DFT results

We ran HSE06 on the (010) surface of NbCoB2 [Pnma] (6.3 Å film) (remark: doubtful: it includes the strain energy of another functional's geometry) and found that its surface energy is 3.52 J/m².
When germanium replacing nitrogen (GeN) (3-fold site) in monoclinic HgCN₂ (mercury(II) cyanamide) [P2₁/c] (1 in 16) is calculated with r2SCAN+rVV10, the substitution energy is 1.02 eV.
When the (112̄0) face of rhombohedral BiLa₂Te [R3̄m] (9.2 Å film) is calculated with r2SCAN+D4, the surface energy is 0.94 J/m².
When rhombohedral GeSeSnTe [R3m] is calculated with AM05 (remark: doubtful: it includes the strain energy of another functional's geometry), the energy of formation is -0.27 eV per atom.